Simulation summary

Calculations on a Si dopant on a Hf site next to a S dopant on an O site in m-HfO₂ with HSE06 (remark: a level of S_O–Si_Hf may be missing) yield a total magnetisation (charge state 0) of 0 μB.